Simulation summary

Q: What does HSE06 give for CdAlSbS (R3m, no. 160)?
A: The theoretical VBM–CBM gap is 1.03 eV.

Q: What does r2SCAN+rVV10 give for ordered InSe0.5S0.5 (0001) (P3m1, no. 156)?
A: The surface energy is 0.08 J m-2.

Task: estimate the r2SCAN result for NdCu4Ag (F-43m).
Answer: V/N 15.4 Å³/atom

Q: What does r2SCAN give for W5Mo3 (P4/mmm)?
A: The V/N is 15.8 Å³/atom.

Q: What does r2SCAN+U give for NaNd3MnTi3O12 (P1, no. 1)?
A: The ΔEf is -3.31 eV/atom.

Q: What does r2SCAN give for the Gd-Pt-Sn compound GdPtSn (P-62m, no. 189) (remark: the magnetic order is undecided)?
A: The total magnetic moment per atom is 2.40 μ_B/atom.

Task: estimate the r2SCAN+rVV10 result for the Rb-Cd-Bi compound RbCdBi (P4/nmm, no. 129).
Answer: particle elongation (Gibbs–Wulff construction) 1, flatness of the equilibrium crystal shape 2.103, proportion of the equilibrium particle surface occupied by the dominant facet type 48 %, Wulff-averaged surface energy 0.30 J m-2, formation energy E_f of 5 nm NPs -0.326 eV/atom and sphericity Ψ of the equilibrium particle shape 0.83

Q: What does r2SCAN+U give for ilmenite-type MgGeO3 (R-3)?
A: The ΔEf is -2.43 eV/atom.
When MgGeO3 (phase not stated) is measured, the formation enthalpy is -1208.3 kJ/mol (298 K).